Simulation summary

| crystal | symmetry | system | observed | theory | result |
|---|---|---|---|---|---|
| tetragonal K4RhO5 | I4, no. 79 | Fe_Rh defect, 1 out of 4 | - | hybrid DFT (HSE06) | lattice parameter along the a axis 8.089 Å; lattice parameter c 5.421 Å; avg. dopant–NN distance (5 neighbors) 1.779 Å; relative variation of the volume per atom -0.189 % |
| monoclinic Sr2Sb2O2S3 | C2/m, no. 12 | Cl_S defect (10-fold site), 1 out of 9 | - | DFT (r2SCAN) | lattice parameter along the a axis 13.26 Å; unit cell dimension b 3.874 Å; lattice parameter c 9.327 Å; avg. dopant–NN distance (10 neighbors) 3.308 Å; relative variation of the volume per atom 2.894 % |
| monoclinic ZrSnS2Se2 | Cc, no. 9 | - | - | DFT (r2SCAN) | lattice parameter along the a axis 10.59 Å; unit cell dimension b 10.94 Å; lattice parameter c 7.477 Å |
| Ti2TaVO8 | Imm2 | - | - | DFT (PBEsol) | lattice parameter along the a axis 6.522 Å; unit cell dimension b 6.563 Å; lattice parameter c 5.931 Å; crystal density 5.960 g/cm^3; average nearest-neighbor distance 1.953 Å; average distance from Ti to its 6 nearest neighbors 1.967 Å |
| hexagonal Zr5ZnSb3 | P63/mcm, no. 193 | Li_Zn defect, 1 out of 4 | - | DFT (r2SCAN) | lattice parameter along the a axis 8.637 Å; lattice parameter c 5.850 Å; avg. dopant–NN distance (8 neighbors) 2.815 Å; relative variation of the volume per atom -0.025 % |
| tetragonal TbAu2Si2 | I4/mmm, no. 139 | - | a = 4.23, c = 10.16 Å (ThCr2Si2 type, X-ray powder diffraction) | DFT (PBEsol) | lattice parameter along the a axis 4.239 Å; lattice parameter c 10.07 Å |
| tetragonal Zr4FeNi | I422, no. 97 | Co_Ni defect, 1 out of 4 | - | DFT (r2SCAN) | lattice parameter along the a axis 6.302 Å; lattice parameter c 5.610 Å; avg. dopant–NN distance (10 neighbors) 2.721 Å; relative variation of the volume per atom -0.028 % |
| In4Se3S | Pmm2 | Si substituting for In (site 4 of 4), 1 in 16 | - | r²SCAN+D3(BJ) | lattice parameter along the a axis 3.969 Å; unit cell dimension b 16.55 Å; lattice parameter c 6.950 Å; avg. dopant–NN distance (4 neighbors) 2.385 Å; relative variation of the volume per atom -0.942 % |